Computed values

LDA gives a neutral native gallium interstitial (Ga_i) in InGaSSe [P-6m2, #187] (32-atom supercell, elemental reference states) (remark: doubtful: it includes the strain energy of another functional's geometry) a formation enthalpy of 1.01 eV.